1. ZnBeSiO4 in R-3, #148: r2SCAN V/N 10.4 Å³ per atom
2. InAs3O9(0001) surface in R-3m, #166: r²SCAN+rVV10 surface energy per unit area 1.18 J/m^2
3. Ba5Bi3 in P63/mcm: r²SCAN+rVV10 V/N 44.1 Å³ per atom
4. sodium gadolinium osmium silicide NaGdOs3Si3 in P4/nmm, #129: BEEF-vdW V/N 18.0 Å³ per atom
5. uranium cobalt boride UCo3B2 in P6/mmm, #191: r2SCAN E_f -0.35 eV/atom
6. BaGe4O9 in P321: r2SCAN G 49 GPa, Young's modulus (Y) 126 GPa
7. lanthanum nickel silicide La3Ni2Si2 in Immm, #71: r2SCAN E_f -0.63 eV/atom
8. Mg2Be6Te3Se5 in P1: r²SCAN+rVV10 V/N 21.1 Å³ per atom
9. cobalt hafnium telluride CoHf2Te2 in C2/m, #12: r²SCAN+rVV10 V/N 24.6 Å³ per atom
10. AgInSn2Se2S4(001) surface in I41/amd, #141: r2SCAN surface energy per unit area 0.25 J/m^2
11. intermetallic Ni3Ga4(01-15) surface in R-3m, #166, spin polarization neglected: r2SCAN surface energy per unit area 1.16 J/m^2
12. cesium cobalt germanide CsCo20Ge6 in P-3m1, #164: r2SCAN G 56 GPa, Young's modulus (Y) 146 GPa
13. copper selenide Cu7Se4 in I41/amd, #141: r2SCAN V/N 16.7 Å³ per atom
14. Mg4Zn4As2Te3Se2 in R3m, #160: r²SCAN+rVV10 ρ 5.13 g cm⁻³, decomposition energy (negative if stable) 94 meV/atom, atomization energy per atom 2.92 eV/atom
15. LaThPd2As2O2 in P4mm, #99: r2SCAN E_f -2.12 eV/atom
16. tantalum niobium carbide TaNbC2 in R-3m, #166: r2SCAN K0 325 GPa